Q: What does PET-MAD-S 1.6 (machine-learned potential) give for Mg2AgSb (space group Fm-3m)?
A: The formation energy is -0.13 eV/atom.

Task: estimate the SevenNet-0 (machine-learned potential) result for GaZnHf4N2 (space group P-6m2, hexagonal).
Answer: bulk modulus 139 GPa

Q: What does GGA-PBEsol give for VZrHf2N4 (space group P-6m2, hexagonal) (remark: without LO-TO splitting)?
A: The highest zone-center phonon is 650 cm-1.

Task: estimate the r²SCAN result for ScK2O6Cl (space group Fm-3m, cubic).
Answer: volume 11.1 Å³/atom